* Ba7Al13 (#164), r2SCAN structure: r2SCAN G/A (ballistic) across (0001) 0.109 ×10¹⁵ S/m², G/A (ballistic) across (10-10) 0.269 ×10¹⁵ S/m², G/A (ballistic) across (11-20) 0.265 ×10¹⁵ S/m², G/A (ballistic) across (10-11) 0.263 ×10¹⁵ S/m²
* gallium mononitride (GaN), point defect Pt_Ga, in its lowest form at each charge: DD-r2SCAN (remark: not checked against measurements) relaxation volume of the defect with charge +1, electron chemical potential at the VBM 5.5 Å³, ΔV_rel (q = +1, E_F = E_C) 11.5 Å³, dE_f/dε_∥ ((001) biaxial strain, tension positive, charge state +1, E_F = E_VBM) -200 meV/%, rate of change of the formation energy with uniaxial-stress tensile strain along [100], q = +1, Fermi energy at the valence band edge, lowest value over orientations -84 meV/%, maximum strain derivative of the defect formation energy over orientations, uniaxial tension along [100], charge state +1, Fermi level at the VBM -59 meV/%
* clean RuAl(110) surface, surface Ru atom (bonded to 6 Al and 4 Ru, and to 2 O of the adsorbate; 0.1 Å above the adsorbate-free surface's top heavy atom) beside reacted O3 (split into 3 × O (on Al and Ru)), coverage 1.00 per nm²: PBEsol ΔSCF on r2SCAN+rVV10 geometries (remark: its lab check passed, but had no case like this; other products may be lower) Ru 3d5/2 relative binding energy (substrate line set to zero) 0.77 eV
* the gas-phase reaction BH2(OEt) → BH2 + OEt: PBE0-D3(BJ) (remark: not checked against measurements) bond dissociation enthalpy at 298 K 566.3 kJ mol⁻¹, reaction entropy at a temperature of 298 K and a pressure of 1 bar 170 J/(mol K)
* adsorbed Co monomer on ML 1T-HfS2: rev-vdW-DF2 (remark: the same calculation in r2SCAN+rVV10 missed its lab check on barriers) surface migration energy by the hopping mechanism, easiest direction 1.029 eV
* amorphous InGaZnO4 with a low mass density of 4.75 g cm⁻³, O atom (bonded to 1 In, 1 Ga and 1 Zn at 1.82 to 2.05 Å), defect-free, quenched sample 3: HSE06 on r2SCAN geometries (remark: such values missed their lab check; a learned potential made the glass) C_Q (e²qQ/h) of ¹⁷O 5.22 MHz
* glassy phosphosilicate network of composition Si32P4O74 with 0.125 P atoms per Si, reaction Si-O + HCl → Si-Cl + H-O of one molecule with one Si-O bond, at one 1.63 Å bond picked for a low product, with the attacked Si bonded to 4 O, and the leaving O to 2 Si at an angle of 137° to the bond: PBE0-D3(BJ) on r2SCAN+rVV10 geometries (remark: the same calculation in r2SCAN+rVV10 missed its lab check on reaction energies; the glass is a bond-switching model) reaction energy ΔE referenced to the isolated molecule and the bare glass, negative if favorable -0.26 eV
* decomposition of adsorbed Ta(NH3) to adsorbed Ta(NH2) and adsorbed H on the nitrogen-terminated (10-11) face of ε-TaN: rev-vdW-DF2 (remark: the barrier may be too low, as DFT didn't follow the whole path) transition-state N–H bond length for the bond being broken 1.31 Å, abs(ν_imag) at the TS, rigid slab 1185 cm⁻¹, net Bader charge on the adsorbate in the activated complex 0.79 e, zero-point energy contribution to the forward activation barrier -0.17 eV
* electron-induced heterolytic dissociation InCl2(OH2) → InCl2⁻ + H2O⁺ in the gas phase: B2GP-PLYP-D3(BJ)//ωB97X-D3(BJ) (remark: not checked against measurements) E_th (thermochemical, 0 K) 9.72 eV
* (CH3)3CNH2 adsorbate on Ru(0001): detailed balance with unit sticking on r2SCAN+rVV10//rev-vdW-DF2 (remark: the same calculation in rev-vdW-DF2 missed its lab check on binding energies) log10(k_des/s⁻¹) at 200 °C 0.2, log10(k_des/s⁻¹) at 300 °C 3.1, log10(k_des/s⁻¹) at 400 °C 5.1
* polar dissociation of an isolated SbH2Br molecule to SbH2⁺ and Br⁻ by electron impact: r2SCAN-D4//ωB97X-D3(BJ) (remark: not checked against measurements) E_th (thermochemical, 0 K) 8.25 eV
* (010) YF3, reaction Y(OCH3)* + 2 F* → Y vacancy + YF2(OCH3)(g) at a top Y atom (originally bonded to 8 F), 1.66 nm² cell: r2SCAN+rVV10 (remark: not checked against measurements) energy cost of releasing the etch product from the surface into the gas phase 6.61 eV